Ti3Ru (#71), under biaxial strain of +2% in the (001) plane; GGA-PBEsol; DOS within ~0.2 eV of E_F: 1.121 states/eV per atom; Fermi-surface average of v_F: 2.640 10⁵ m/s; total energy per atom referenced to zero strain: 10.50 meV atom⁻¹; ⟨σ_∥⟩ (tension positive): 5.350 GPa
CoNi2Ga (#123), -3% strain applied along the [001] axis; HSE (remark: doubtful); lowest zone-center optical phonon frequency (negative if imaginary): 130.1 cm^-1
Ti4IrCu3 (#99); r²SCAN-L; enthalpy of formation: -0.27 eV atom⁻¹
Hg3Mg3Se5Te (#156); r²SCAN (remark: without LO-TO splitting); top zone-centre optical mode: 316 cm^-1
Li4BaSb2 (#166); r²SCAN; enthalpy of formation: -0.94 eV atom⁻¹
ZnIn2Se4 (P-42m), +2% biaxial strain in the (001) plane; r²SCAN; calculated band gap: 1.29 eV [experiment: unstrained ZnIn2Se4 (defect chalcopyrite, I-4): band gap 1.82 eV (photoelectric)]
LuCuCd (#194); GGA-PBEsol; lowest zone-center optical phonon frequency (negative if imaginary): 71.42 cm^-1
ordered Lu2Se2.5S0.5 (#2); r²SCAN; hole effective mass m_h* harmonically averaged over directions: 0.392 m₀; G_VRH: 35.45 GPa; modulus of elasticity (Hill average): 86.83 GPa; ν (Hill average): 0.225; longitudinal sound velocity v_l (polycrystalline): 3.742 km/s